[PBEsol on r2SCAN geometries] TiAl3 in I4/mmm, dissolved Ga, rich limits set by the pure elements or spontaneous vacancies, ignoring other compounds (remark: the same calculation in r2SCAN missed its lab check; this route is in doubt): activation energy for Al-vacancy-mediated diffusion at equilibrium under Ti-rich conditions, referenced to the most stable site = 2.81 eV, equilibrium activation energy for diffusion by the Al vacancy mechanism, relative to its most stable site (Al-rich limit) = 3.35 eV
[RPBE on r2SCAN geometries] copper dialuminide in I4/mcm, Mo impurity, rich conditions defined by equilibrium with the elemental solids or by vacancy formation energies falling to zero, other intermetallic or compound phases disregarded (remark: the same calculation in r2SCAN missed its lab check): activation energy for Al-vacancy-mediated diffusion at equilibrium under Cu-rich conditions, referenced to the most stable site = 1.87 eV, equilibrium activation energy for diffusion by the Al vacancy mechanism, relative to its most stable site (Al-rich limit) = 2.29 eV